DFT results

DD-r2SCAN predicts that a substitutional P impurity at the O site (P_O) in monoclinic HfO2 (on the O site with 3 Hf neighbours at a mean 2.08 Å, net spin 1 μB at charge 0 and 0 μB at charge -1) (remark: one charge is never the lowest (negative U); the host also self-traps holes; such values missed their lab check) has an emission width at 0 K (hole capture at charge -1) of 0.50 eV.